a-InGaZnO4 (low density, 5.53 g/cc), O atom (bonded to 1 In, 1 Ga and 1 Zn; to 1 In, 1 Ga and 2 Zn without the defect; 2.85 Å from the defect) at an O vacancy holding one H (charge -1; as H on metal; the missing O was bonded to 1 In and 2 Zn; nearest metals Zn at 1.2 Å, In at 1.9 Å, Zn at 2.1 Å, Ga at 3.1 Å and Zn at 3.7 Å) by LAK on r2SCAN geometries (remark: such values missed their lab check; a learned potential made the glass; metals trap two of the electrons, and in HSE06 such forms are almost never as stable as charge +1; includes a lasting rearrangement of the glass) => ¹⁷O quadrupolar coupling constant C_Q 3.67 MHz
amorphous In2O3 (a-In2O3), O atom (bonded to 3 In; to 4 In without the defect; 3.07 Å from the defect) at an O vacancy holding one H (charge -1; as H on metal; the missing O was bonded to 3 In; nearest metals In at 2.1 Å, In at 2.4 Å, In at 2.5 Å, In at 3.2 Å and In at 3.6 Å) by r2SCAN meta-GGA (remark: such values missed their lab check; a learned potential made the glass; it may ionize in a larger cell; metals trap two of the electrons, and in HSE06 such forms are almost never as stable as charge +1; includes a lasting rearrangement of the glass) => ¹⁷O quadrupolar coupling constant C_Q 5.50 MHz, ηQ 0.83